First-principles data

PBEsol predicts that a neutral Sr-on-Mg antisite defect (8-fold site) in Sr$_{4}$Mg$_{3}$Al (P4/mmm) (32-atom cell, chemical potentials of the pure elements) has a formation energy of 0.56 eV.

PET-OMAD-S (machine-learned potential) gives a neutral Pd-on-In antisite defect in La$_{3}$Pd$_{2}$CuIn$_{3}$ (P31m) (27-atom cell, chemical potentials of the pure elements) a formation energy of 0.03 eV.

r2SCAN predicts that a neutral Co-on-Al antisite defect (next to 8 Al, 2 Co and 2 Ni) in Co$_{5}$Ni$_{2}$Al$_{5}$ (C2) (36-atom cell, chemical potentials of the pure elements) (remark: doubtful: it includes the strain energy of another functional's geometry) has a formation energy of -0.59 eV.

r2SCAN gives a neutral Mg vacancy (next to 4 Au, 6 Mg and 4 Zn) in Mg3Au2Zn (P4/mmm) (24-atom cell, from the pure elements) (remark: doubtful) a formation energy of 1.12 eV.

HSE06 predicts that the neutral Ti vacancy (14-fold site) in Ti$_{3}$PtO (I4/mcm) (40-atom cell, chemical potentials of the pure elements) (remark: doubtful: it includes the strain energy of another functional's geometry) has a formation energy of 0.84 eV.

r²SCAN-L gives a neutral Ge-on-Hf antisite defect in Hf$_{2}$NbGe (P4/mmm) (32-atom cell, chemical potentials of the pure elements) (remark: doubtful: it includes the strain energy of another functional's geometry) a formation energy of 0.92 eV.

r²SCAN+rVV10 predicts that a neutral Hf-on-Zr antisite defect in Hf$_{2}$ZrCr$_{2}$N$_{5}$ (R$\bar{3}$m) (40-atom cell, chemical potentials of the pure elements) (remark: doubtful: it includes the strain energy of another functional's geometry) has a formation energy of 0.20 eV.

r2SCAN gives a neutral He interstitial in Y3Si2 (P4/mbm) (30-atom cell, Y-rich) a formation energy of 1.82 eV.

r2SCAN predicts that a neutral O interstitial in Hf6CN5 (P2/m) (24-atom cell, from the pure elements) (remark: doubtful) has a formation energy of -0.29 eV.

PBEsol gives the neutral Cr vacancy (site 2 of 2) in Ba$_{2}$SrCr$_{2}$O$_{8}$ (R3m) (26-atom cell, chemical potentials of the pure elements) a formation energy of 11.54 eV.

r2SCAN predicts that the neutral Ni vacancy (site 3 of 7) in CoPdNi$_{14}$ (Amm2) (48-atom cell, chemical potentials of the pure elements) has a formation energy of 1.54 eV.

r²SCAN+D3(BJ) gives a neutral S-on-Mo antisite defect (site 2 of 2) in VMo$_{2}$NbS$_{8}$ (Cm) (24-atom cell, chemical potentials of the pure elements) a formation energy of 4.96 eV.